{"compound": "Ag1 Cu1 F6", "space_group": "R-3", "method": "DFT-PBEsol", "volume [Å³ per atom]": 13}